Cu3Au-type Ir<sub>3</sub>Pa
functional: DFT-PBEsol
net moment: 0.00 μB per atom

NbPdRbS3 in #63
functional: DFT-r2SCAN
net moment: 0.00 μB per atom

Hf2AuBe2 in I4/mmm
functional: DFT-r2SCAN
remark: the magnetic order is undecided
net moment: 0.38 μB per atom

SnCdPt in F-43m
functional: BEEF-vdW
net moment: 0.00 μB per atom